Calculated properties

Task: estimate the r2SCAN result for a Ga atom (bonded to 4 O; 3.45 Å from the defect) at an O vacancy (charge +2; the missing O was bonded to 3 In and 1 Ga; nearest metals Ga at 2.2 Å, In at 2.2 Å, In at 2.3 Å, In at 2.6 Å and Ga at 3.4 Å) in InGaZnO4 (amorphous) (remark: such values missed their lab check; a learned potential made the glass).
Answer: C_Q(⁷¹Ga) 14.9 MHz and quadrupolar asymmetry parameter ηQ 0.24